First-principles data

## α-quartz SiO2 (P3_221, no. 154), Re on the Si site (Re_Si), 1 in 9
PBEsol results
remark: doubtful: differences from other cells or methods may come from unequal k-meshes, smearings or other settings
largest spin moment on one atom: 0.469 μB

## (11-20) NiRuSrO6 surface (P312, no. 149), 10.0 Å film
PBEsol results
remark: doubtful
ionization energy: 5.90 eV

## SnPb3S4 (Pmn2_1, no. 31)
HSE06 results
calculated widest gap near the Fermi level: 0.885 eV
calculated gap between filled and empty levels: 0.885 eV

## MgRbH2F (P4/mmm, no. 123)
DD-r²SCANH results
calculated widest gap near the Fermi level: 5.673 eV
calculated gap between filled and empty levels: 5.673 eV

## L12 Ni3Ge, Cu on the Ge site (Cu_Ge), 1 in 8
optB86b-vdW results
density of states within about 0.4 eV of the Fermi level: 0.968 states/eV per atom
spin polarisation near the Fermi level: -4.55 %
net spin moment of the cell: 0.979 μB
largest spin moment on one atom: 0.047 μB

## Mo2Nb2CN3 (P2/m, no. 10)
PBEsol results
lowest optical phonon at the zone centre (negative if imaginary): 178.0 cm⁻¹

## (110) CuAg9 surface (P4/m, no. 83), 9.0 Å film
SCAN+rVV10 results
work function: 4.34 eV

## Hf3Si2 (P4/mbm, no. 127), Sb on the Si site (Sb_Si), 1 in 12
AM05 results
remark: doubtful: it includes the strain energy of another functional's geometry
substitution energy: 1.36 eV

## Al4PdPt3Ca2 (P-4m2, no. 115), neutral antisite Ca on the Al sublattice (Ca_Al) (site 3 of 3), 30-atom cell
HISS results
density of states within about 0.4 eV of the Fermi level: 0.343 states/eV per atom

## ordered GaP0.5As0.5 (P1, no. 1), Sn on the Ga site (Sn_Ga) (site 3 of 4), under +2% of biaxial strain in the (010) plane ({110} on the underlying cubic axes), 1 in 16
PBEsol results
remark: doubtful
substitution energy: 1.32 eV

## Ga7AuLa2 (P-4m2, no. 115), neutral La vacancy (V_La), 30-atom cell, from the pure elements
PET-OMat-S (machine-learned potential) results
formation energy: 3.03 eV

## In3Zr2 (P4/m, no. 83)
PET-OMat-S (machine-learned potential) results
volume: 22.5 Å³ per atom